Formula  Symmetry  System  Method  Remark  Lowest resonance frequency of phonon scattering from scattering phase shifts, sharp and broad resonances alike [THz]
alpha-aluminium oxide  R-3c, rhombohedral  Rh_Al, zero net charge  PBEsol (partly with r2SCAN force constants) + T-matrix  not checked against measurements  8.6
monoclinic gallia  -  Bi_Ga, octahedral Ga site, neutral charge state  PBEsol (partly with r2SCAN force constants) + T-matrix  not checked against measurements  1.4
4H-carborundum  -  Rh_Si, 4H, hexagonal Si site, charge state +1  PBEsol (partly with r2SCAN force constants) + T-matrix  not checked against measurements; the defect's scattering is probably a little low; a charged defect's resonance can depend on the cell's size; from a small supercell, whose images affect the defect strongly  4.2
C  Fd-3m  Cd on C's site, charge +1, 3 unpaired electrons  HSE06 (partly with r2SCAN force constants) + T-matrix  not checked against measurements; leaves out scattering by the defect's spin or reorientation; from a small supercell, whose images affect the defect strongly  5.2
aluminium nitride  -  Co_Al, neutral defect with 4 unpaired electrons  HSE06 (partly with r2SCAN force constants) + T-matrix  not checked against measurements; leaves out scattering by the defect's spin or reorientation  4.9
germanium  -  Si_i, net charge +2 e  PBEsol (partly with r2SCAN force constants) + T-matrix  not checked against measurements; from a small supercell, whose images affect the defect strongly; the host's gap nearly or wholly closes in this functional  3.6